DFT results

CrB-type HfAl (Cmcm) (at 20 GPa) was studied in DFT-r2SCAN, where its d_max from Hf to its first coordination shell equals 3.147 Å and its volumetric strain equals -11.74 %.